DFT results

formula; symmetry; functional; computed Eg [eV]
Mg₃Si(BO₃)₂(CO₃)₂; R3̄; HSE06; 6.80
Ti4Ta2O13; C2/c; r²SCANh; 3.63
BeAlSiO₃N; P2₁/m; PBEsol; 4.65
CuBe₂O₂F; R3̄m; r²SCAN+U; 2.96